compound  symmetry  system  theory  electron band mass [m₀]
monoclinic GaAl3Mg2Te8  C2, No. 5  -  DFT (PBEsol)  0.38
cubic silicon tetrahydride  I-43m, No. 217  at 1 GPa  optB88-vdW  0.83
monoclinic MnTiO4  P21/c, No. 14  -1% biaxial strain in the (001) plane  r2SCAN meta-GGA  0.63
C2N2Te2  P212121  -  r2SCAN+D3(BJ)  1.78